Crystal & Case & Functional & Remark & Result \\
\hline
1,5-cyclooctadiene* + O* → cyclo[CCH₂CH₂CHCHCH₂CH₂CH]* + OH* over Rh(100) & cod: 1,5-cyclooctadiene & harmonic transition-state theory on r2SCAN+rVV10//rev-vdW-DF2 & the same calculation in rev-vdW-DF2 missed its lab check on barriers & log10 of the forward rate constant in s⁻¹ (200 °C, per site at unit coverages) 3.5; log10 of the forward rate constant in s⁻¹ (300 °C, per site at unit coverages) 5.1; log10 of the forward rate constant in s⁻¹ (400 °C, per site at unit coverages) 6.2; log10 of the backward rate constant in s⁻¹ (300 °C, per site at unit coverages) 1.1 \\
CO(ad) → C(ad) + O(ad) on Ir(111) (CO precoverage: 3.9 nm⁻²) & A = 1.03 nm² & harmonic transition-state theory on optB88-vdW//rev-vdW-DF2 & the same calculation in rev-vdW-DF2 missed its lab check on clean surfaces' barriers & log10 of the forward rate constant in s⁻¹ (200 °C) -21.9; log10 of the forward rate constant in s⁻¹ (300 °C) -15.9; log10 of the forward rate constant in s⁻¹ (400 °C) -11.8; log10 of the backward rate constant in s⁻¹ (300 °C, per site at unit coverages) -3.8; log10 of the reaction probability per collision from the gas (300 °C, if the layer doesn't block it) -16.0 \\